RPBE//r2SCAN+rVV10 predicts that the etch step (*N)SnF3 + H2O(g) → *NH + SnF3(OH)(g) (H2O breaking the last Sn-N back bond; once the site has reacted with 2 HF; Sn in place of the reacting Si atom; the site also has a dative bond to *NH; the site also has a dative bond to *NH2) on NH<sub>2</sub>/NH-terminated β-Si<sub>3</sub>N<sub>4</sub>(0001) (6.0 NH<sub>2</sub>/nm², 6.0 NH/nm²) (A<sub>cell</sub> = 1.50 nm²) (remark: r2SCAN+rVV10 missed its lab check on barriers) has an activation energy from the adsorbed state of 1.33 eV, a barrier height relative to the separated reactants of 1.11 eV, a transition-state energy relative to the adsorbed products of 2.02 eV and a max(E<sub>later</sub> − E<sub>earlier</sub>) over all pairs of states on the reaction pathway, desorption included of 1.33 eV.